When a near-interface O dangling bond back-bonded to two Al for amorphous Al₂O₃ on monolayer MoS₂ (at a depth of 1.8 Å in amorphous Al₂O₃ from interface 1) is calculated with TASK (remark: one site in one model; shallow levels aren't counted), the thermodynamically stable charge state over the entire 1L-MoS₂ band gap is -1 e. When a single nitrogen vacancy close to the hBN/1L MoS₂ heterointerface (1.8 Å into the h-BN from interface 1, at a site bonded to 3 B) is calculated with TASK (remark: one site in one model; shallow levels aren't counted), the thermodynamically stable charge state over the entire 1L-MoS₂ band gap is 1 e. We ran r²SCAN+rVV10 on H_i near the a-HfO₂/1L-MoS₂ interface (0.3 Å into the monolayer MoS2 from interface 1, bonded to 1 O at charge +1, bonded to 1 Hf at charge -1) (remark: one site in one model; shallow levels aren't counted) and found that its thermodynamically stable charge state over the entire 1L-MoS₂ band gap is 1 e.